MoPo2O7 (P21/c) / HSE06 / computed least direct gap 3.78 eV / computed band gap with spin-orbit coupling 3.53 eV
CdAl6As4Se4 (F-43m) / r2SCAN+rVV10 / density 4.06 g/cm³ / cohesive energy 3.82 eV/atom
berlinite (AlPO4) (P3121) / HSE06 / computed band gap 7.83 eV [experiment: AlPO4 (phase not stated): optical gap = 8.1 eV]
ThNbC2 (Pnma) / PBEsol / density 9.89 g/cm³ / energy above competing phases 10 meV/atom / states at Fermi level 0.32 per eV per atom
Sc3Ga5O12 (Ia-3d) / a learned potential, on slabs that it relaxed and DFT didn't / mean surface energy of the equilibrium shape, from slabs that a learned potential relaxed and DFT didn't 1.70 J/m² / share of the equilibrium shape on its main form of face, from slabs that a learned potential relaxed and DFT didn't 78 % / flatness of the equilibrium shape, from slabs that a learned potential relaxed and DFT didn't 1 / elongation of the equilibrium shape, from slabs that a learned potential relaxed and DFT didn't 1 / sphericity of the equilibrium shape, from slabs that a learned potential relaxed and DFT didn't 0.96
Lu3TaO7 (P1) / HSE06 / energy of formation -3.49 eV per atom
Ni3InSnS2 (R-3m) / r2SCAN / computed band gap 0.00 eV
SnWO4 (P213) / PBEsol / shear modulus 16 GPa / Young's modulus 38 GPa
Cu2HfI6 (P1) / r2SCAN+D4 / shear modulus 7 GPa / Young's modulus 17 GPa
HfTi4N4 (I4/m), (001) surface / r2SCAN / surface energy 1.59 J/m²
spinel CdAl2O4 / r2SCAN / density 5.21 g/cm³ / cohesive energy 5.50 eV/atom
YScAl2O6 (Pmn21) / r2SCAN / density 4.83 g/cm³ / energy above competing phases 37 meV/atom / cohesive energy 6.82 eV/atom
Hf9Ta7N24(40-41) slab (R-3) / r2SCAN / ionization potential 5.51 eV
Bi2(SO4)3 (R-3) / r2SCAN / density 4.07 g/cm³ / energy above competing phases 25 meV/atom / cohesive energy 4.24 eV/atom [experiment: Bi2(SO4)3 (phase not stated): density = 5.08 g/cm³]
orthorhombic antiperovskite Ca3SiO(0 0 1) slab (Pnma) / r2SCAN+rVV10 / surface energy 0.97 J/m²
NaHf4Sn2B6 (P-3m1) / r2SCAN / net moment 0.00 μB per atom